DFT results

| formula | case | method | remark | result |
|---|---|---|---|---|
| Pca2₁ ZrO2 with 6.25% Ce on the cation sites | (001)-oriented film at +3% epitaxial strain, biaxial, one Zr30Ce2O64 special quasirandom structure, uniform switching through the Pbcm phase, oxygen ions passing through the cation planes | r²SCAN | not checked against measurements | polarization reversal barrier 169.0 meV per formula unit; E_reversed − E_initial (dopants fixed in place) -0.1 meV per formula unit; switched charge density along c divided by two (P_s) 77.9 μC cm⁻² |
| product complex (PC) of the gas-phase protolysis reaction Sb(N(CH3)2)3 + CH3OH → Sb(N(CH3)2)2(CH3O) + HN(CH3)2 | singlet state | r2SCAN-D4//ωB97X-D3(BJ) | not checked against measurements | enthalpy change from the free reactants at 298 K -62.8 kJ mol⁻¹ |